{"formula": "InTi2S", "sg": "R3m, #160", "xc": "AM05", "electronic DOS in a window of about ±0.2 eV centered on the Fermi energy [states/eV per atom]": 0.813, "avg. Fermi velocity vF [10⁵ m/s]": 2.536}
{"formula": "CrTiNa2Se4", "sg": "P2/m, #10", "xc": "WC", "remark": "doubtful", "electronic DOS in a window of about ±0.2 eV centered on the Fermi energy [states/eV per atom]": 0.411}
{"formula": "TaMo2S5Se", "sg": "P3m1", "xc": "r2SCAN", "electronic DOS in a window of about ±0.2 eV centered on the Fermi energy [states/eV per atom]": 0.266}
{"formula": "SrCaPd2Ga2", "sg": "P-3m1", "case": "on the lattice of SrCaAu2Ga2", "xc": "PBEsol", "electronic DOS in a window of about ±0.2 eV centered on the Fermi energy [states/eV per atom]": 0.645}
{"formula": "W5Mo3", "sg": "C2, #5", "xc": "HSE06", "electronic DOS in a window of about ±0.2 eV centered on the Fermi energy [states/eV per atom]": 0.350}
{"formula": "ZnAlZr", "sg": "I4mm, #107", "xc": "r2SCAN+SOC", "electronic DOS in a window of about ±0.2 eV centered on the Fermi energy [states/eV per atom]": 0.527, "avg. Fermi velocity vF [10⁵ m/s]": 5.051}
{"formula": "InZn2Sc3", "sg": "P4/mmm, #123", "xc": "HSEsol", "electronic DOS in a window of about ±0.2 eV centered on the Fermi energy [states/eV per atom]": 0.460}
{"formula": "NiPtRu2", "sg": "Cmmm, #65", "case": "(100) in-plane biaxial strain of +2.4%", "xc": "PBEsol", "electronic DOS in a window of about ±0.2 eV centered on the Fermi energy [states/eV per atom]": 1.547, "avg. Fermi velocity vF [10⁵ m/s]": 3.384, "Drude plasma energy ħω_p averaged over directions [eV]": 7.338, "(ρλ)_avg over directions [10⁻¹⁶ Ω m²]": 4.294, "E(ε) − E(0) [meV per atom]": 21.59, "mean in-plane normal stress in the tension-positive convention [GPa]": 10.61}